Task: estimate the binary-encounter-Bethe (BEB) theory on G0W0 levels//ωB97X-D3(BJ) result for gaseous GeF4(py) (name: tetrafluoro(pyridine)germanium) (remark: not checked against measurements).
Answer: Maxwellian-averaged ionization rate coefficient at an electron temperature of 2 eV 1.6e-16 m³/s, Maxwellian-averaged ionization rate coefficient at an electron temperature of 3 eV 1.8e-15 m³/s, Maxwellian-averaged ionization rate coefficient at an electron temperature of 5 eV 1.5e-14 m³/s and Maxwellian-averaged ionization rate coefficient at an electron temperature of 10 eV 1e-13 m³/s

Q: What does binary-encounter-Bethe (BEB) theory on G0W0 levels//ωB97X-D3(BJ) give for gaseous HCOOMe (name: methyl formate) (remark: not checked against measurements)?
A: The Maxwellian-averaged ionization rate coefficient at an electron temperature of 2 eV is 7.6e-17 m³/s, the Maxwellian-averaged ionization rate coefficient at an electron temperature of 3 eV is 8.3e-16 m³/s, the Maxwellian-averaged ionization rate coefficient at an electron temperature of 5 eV is 6.9e-15 m³/s and the Maxwellian-averaged ionization rate coefficient at an electron temperature of 10 eV is 4.4e-14 m³/s.

Task: estimate the binary-encounter-Bethe (BEB) theory on G0W0 levels//ωB97X-D3(BJ) result for gaseous TaMeCl2 (name: dichloro(methyl)tantalum) (remark: not checked against measurements; a ground state's spin is unsure).
Answer: Maxwellian-averaged ionization rate coefficient at an electron temperature of 2 eV 7.2e-16 m³/s, Maxwellian-averaged ionization rate coefficient at an electron temperature of 3 eV 4.7e-15 m³/s, Maxwellian-averaged ionization rate coefficient at an electron temperature of 5 eV 2.6e-14 m³/s and Maxwellian-averaged ionization rate coefficient at an electron temperature of 10 eV 1.2e-13 m³/s

Q: What does binary-encounter-Bethe (BEB) theory on G0W0 levels//ωB97X-D3(BJ) give for gaseous Al(vinyl)Cl (name: chloro(vinyl)aluminium) (remark: not checked against measurements)?
A: The Maxwellian-averaged ionization rate coefficient at an electron temperature of 2 eV is 5e-16 m³/s, the Maxwellian-averaged ionization rate coefficient at an electron temperature of 3 eV is 3.5e-15 m³/s, the Maxwellian-averaged ionization rate coefficient at an electron temperature of 5 eV is 2e-14 m³/s and the Maxwellian-averaged ionization rate coefficient at an electron temperature of 10 eV is 9.6e-14 m³/s.

Task: estimate the binary-encounter-Bethe (BEB) theory on G0W0 levels//ωB97X-D3(BJ) result for gaseous Rh(C2H4)(CO) (name: carbonyl(ethylene)rhodium) (remark: not checked against measurements).
Answer: Maxwellian-averaged ionization rate coefficient at an electron temperature of 2 eV 9.3e-16 m³/s, Maxwellian-averaged ionization rate coefficient at an electron temperature of 3 eV 5.6e-15 m³/s, Maxwellian-averaged ionization rate coefficient at an electron temperature of 5 eV 2.9e-14 m³/s and Maxwellian-averaged ionization rate coefficient at an electron temperature of 10 eV 1.3e-13 m³/s

Task: estimate the binary-encounter-Bethe (BEB) theory on G0W0 levels//ωB97X-D3(BJ) result for gaseous GaF(NH2) (name: amidofluorogallium) (remark: not checked against measurements).
Answer: Maxwellian-averaged ionization rate coefficient at an electron temperature of 2 eV 1.8e-16 m³/s, Maxwellian-averaged ionization rate coefficient at an electron temperature of 3 eV 1.4e-15 m³/s, Maxwellian-averaged ionization rate coefficient at an electron temperature of 5 eV 8.7e-15 m³/s and Maxwellian-averaged ionization rate coefficient at an electron temperature of 10 eV 4.5e-14 m³/s

Q: What does binary-encounter-Bethe (BEB) theory on G0W0 levels//ωB97X-D3(BJ) give for gaseous HfI3 (name: hafnium triiodide) (remark: not checked against measurements)?
A: The Maxwellian-averaged ionization rate coefficient at an electron temperature of 2 eV is 1.3e-15 m³/s, the Maxwellian-averaged ionization rate coefficient at an electron temperature of 3 eV is 8.8e-15 m³/s, the Maxwellian-averaged ionization rate coefficient at an electron temperature of 5 eV is 4.8e-14 m³/s and the Maxwellian-averaged ionization rate coefficient at an electron temperature of 10 eV is 2e-13 m³/s.

Q: What does binary-encounter-Bethe (BEB) theory on G0W0 levels//ωB97X-D3(BJ) give for gaseous HfS (name: hafnium monosulfide) (remark: not checked against measurements)?
A: The Maxwellian-averaged ionization rate coefficient at an electron temperature of 2 eV is 1.4e-15 m³/s, the Maxwellian-averaged ionization rate coefficient at an electron temperature of 3 eV is 7.3e-15 m³/s, the Maxwellian-averaged ionization rate coefficient at an electron temperature of 5 eV is 3.2e-14 m³/s and the Maxwellian-averaged ionization rate coefficient at an electron temperature of 10 eV is 1.1e-13 m³/s.

Q: What does binary-encounter-Bethe (BEB) theory on G0W0 levels//ωB97X-D3(BJ) give for gaseous CuCp(C2Me2) (name: (2-butyne)(cyclopentadienyl)copper) (remark: not checked against measurements)?
A: The Maxwellian-averaged ionization rate coefficient at an electron temperature of 2 eV is 1.3e-15 m³/s, the Maxwellian-averaged ionization rate coefficient at an electron temperature of 3 eV is 7.3e-15 m³/s, the Maxwellian-averaged ionization rate coefficient at an electron temperature of 5 eV is 3.9e-14 m³/s and the Maxwellian-averaged ionization rate coefficient at an electron temperature of 10 eV is 1.8e-13 m³/s.

Task: estimate the binary-encounter-Bethe (BEB) theory on G0W0 levels//ωB97X-D3(BJ) result for gaseous SiMe(SiH3) (name: methyl(silyl)silicon) (remark: not checked against measurements).
Answer: Maxwellian-averaged ionization rate coefficient at an electron temperature of 2 eV 7.1e-16 m³/s, Maxwellian-averaged ionization rate coefficient at an electron temperature of 3 eV 4.5e-15 m³/s, Maxwellian-averaged ionization rate coefficient at an electron temperature of 5 eV 2.4e-14 m³/s and Maxwellian-averaged ionization rate coefficient at an electron temperature of 10 eV 1.1e-13 m³/s

Task: estimate the binary-encounter-Bethe (BEB) theory on G0W0 levels//ωB97X-D3(BJ) result for gaseous Sr(allyl) (name: (allyl)strontium) (remark: not checked against measurements).
Answer: Maxwellian-averaged ionization rate coefficient at an electron temperature of 2 eV 5.2e-15 m³/s, Maxwellian-averaged ionization rate coefficient at an electron temperature of 3 eV 1.8e-14 m³/s, Maxwellian-averaged ionization rate coefficient at an electron temperature of 5 eV 5.5e-14 m³/s and Maxwellian-averaged ionization rate coefficient at an electron temperature of 10 eV 1.6e-13 m³/s

Task: estimate the binary-encounter-Bethe (BEB) theory on G0W0 levels//ωB97X-D3(BJ) result for gaseous CrO2I2 (name: diiododioxochromium) (remark: not checked against measurements).
Answer: Maxwellian-averaged ionization rate coefficient at an electron temperature of 2 eV 5.7e-16 m³/s, Maxwellian-averaged ionization rate coefficient at an electron temperature of 3 eV 4.5e-15 m³/s, Maxwellian-averaged ionization rate coefficient at an electron temperature of 5 eV 2.7e-14 m³/s and Maxwellian-averaged ionization rate coefficient at an electron temperature of 10 eV 1.3e-13 m³/s

Q: What does binary-encounter-Bethe (BEB) theory on G0W0 levels//ωB97X-D3(BJ) give for gaseous Ru(MeCp)(NH2) (name: amido(methylcyclopentadienyl)ruthenium) (remark: not checked against measurements)?
A: The Maxwellian-averaged ionization rate coefficient at an electron temperature of 2 eV is 2e-15 m³/s, the Maxwellian-averaged ionization rate coefficient at an electron temperature of 3 eV is 1.1e-14 m³/s, the Maxwellian-averaged ionization rate coefficient at an electron temperature of 5 eV is 5.1e-14 m³/s and the Maxwellian-averaged ionization rate coefficient at an electron temperature of 10 eV is 2.1e-13 m³/s.

Task: estimate the binary-encounter-Bethe (BEB) theory on G0W0 levels//ωB97X-D3(BJ) result for gaseous Ir(iPr-amd)(CO) (name: carbonyl(N,N'-diisopropylacetamidinato)iridium) (remark: not checked against measurements).
Answer: Maxwellian-averaged ionization rate coefficient at an electron temperature of 2 eV 2.3e-15 m³/s, Maxwellian-averaged ionization rate coefficient at an electron temperature of 3 eV 1.3e-14 m³/s, Maxwellian-averaged ionization rate coefficient at an electron temperature of 5 eV 6.5e-14 m³/s and Maxwellian-averaged ionization rate coefficient at an electron temperature of 10 eV 2.9e-13 m³/s

Task: estimate the binary-encounter-Bethe (BEB) theory on G0W0 levels//ωB97X-D3(BJ) result for gaseous Zr(NMe2)3 (name: tris(dimethylamido)zirconium) (remark: not checked against measurements).
Answer: Maxwellian-averaged ionization rate coefficient at an electron temperature of 2 eV 3.1e-15 m³/s, Maxwellian-averaged ionization rate coefficient at an electron temperature of 3 eV 1.4e-14 m³/s, Maxwellian-averaged ionization rate coefficient at an electron temperature of 5 eV 6.2e-14 m³/s and Maxwellian-averaged ionization rate coefficient at an electron temperature of 10 eV 2.6e-13 m³/s

Task: estimate the binary-encounter-Bethe (BEB) theory on Hartree-Fock orbitals with an ωB97M-V threshold result for gaseous SnCl3(OMe) (name: trichloro(methoxo)tin) (remark: not checked against measurements).
Answer: Maxwellian-averaged ionization rate coefficient at an electron temperature of 2 eV 1.8e-16 m³/s, Maxwellian-averaged ionization rate coefficient at an electron temperature of 3 eV 2e-15 m³/s and Maxwellian-averaged ionization rate coefficient at an electron temperature of 5 eV 1.6e-14 m³/s